DFT results

compound & symmetry & case & method & largest spin moment on one atom [μB] \\
\hline
triclinic Ca₂VCrF₁₀ & P-1, triclinic & under 6 GPa pressure & DFT (r2SCAN) & 2.869 \\
trigonal RuIr₂Co₂ & P-3m1, trigonal & ↑↑ spin arrangement & DFT (LDA) & 1.650 \\